When Cd on Si's site in 4H-SiC (space group P63mc) (4H polytype, charge -1, spin 1/2, on the hexagonal site of Si, about C1 symmetry, nucleus: C with 4 Si at 1.88 to 1.89 Å, 2.87 Å from the atom with the most spin) is calculated with DD-PBE0 on HSE06 geometries, the ¹³C Fermi contact term a is 11.4 MHz, the ¹³C anisotropic hyperfine parameter b (A∥ = a + 2b) is 8.62 MHz and the Voronoi spin population of the atom is 0.074 electrons.
We ran r2SCAN+rVV10//rev-vdW-DF2 on Ni(CH₂CHCH₂)₂/NiSi₂(111) (Si-terminated, Si precoverage 15.6 nm⁻²) (lateral cell area: 1.15 nm²) (remark: the same calculation in rev-vdW-DF2 missed its lab check on clean surfaces) and found that its E_ads (negative if bound) is -2.05 eV and its ΔE_ads relative to the clean surface (positive = weaker adsorption) is 1.13 eV.
When an O atom (bonded to Ru, and to Hf of the surface) of intact adsorbed RuO4 on hydroxylated monoclinic HfO2(001), with 7.6 bridging OH per nm² (coverage 0.95 per nm²) is calculated with HSE06 ΔSCF on r2SCAN+rVV10 geometries (remark: its lab check passed, but had no case like this; less sure, as electrons probably drifted into a level that the hole pulls down), the O 1s binding energy (referenced to the vacuum level of the adsorbate-free surface, calibrated to one measured line) is 537.21 eV and the ΔBE(O 1s) vs. the substrate peak is 1.90 eV.
We ran rev-vdW-DF2 on the band of the C-C stretch of CH bonded to two C and Ru (the lower in wavenumber of 2 such; one mode per cell) at the reacting site before the step O-Ru(C5H5)(CO)2* + H2O → O-Ru(OH)(CO)2* + CpH (earlier: RuCpEt(CO)2 binds at O-H and loses Et as C2H6) on Q³ α-cristobalite SiO₂(101) surface (4.9 SiOH nm⁻²) (A_cell = 1.6 nm²) and found that its mean bond length ⟨r⟩ of the stretching bonds is 1.432 Å.